## free-standing (001) slab of monoclinic (P21/c) Hf0.5Zr0.5O2 with 8 cation layers, alternating Hf and Zr planes, in-plane lattice parameters relaxed, as-cut areas used, clean surfaces
one-shot HSE06 on r²SCAN+rVV10 orbitals and geometries results
remark: this method missed its lab check; the k-mesh can miss a band edge
E_vac − E_VBM(bulk) on the side with the higher vacuum level: 8.68 eV
E_vac − E_VBM(bulk) on the side with the lower vacuum level: 8.50 eV

## free-standing (-111) slab of monoclinic (P21/c) HfO2 with 5 cation layers, 3 NH3(ads) per side per cell, cell area 44 Å²
r²SCAN+rVV10 results
remark: the same calculation in HSE06 missed its lab check; sensitive to the arrangement of H; the k-mesh can miss a band edge
ionization energy (IE) from the bulk VBM to the mean vacuum level of the two faces: 4.47 eV